Calculations on an O atom (bonded to 2 In and 1 Zn at 1.92 to 2.05 Å) in a-InGaZnO₄ at a low density of 5.24 g/cm³ (defect-free, quenched sample 1) with LAK on r2SCAN geometries (remark: such values missed their lab check; a learned potential made the glass; the sign means little, as η is near 1) yield a ¹⁷O C_Q of -4.85 MHz.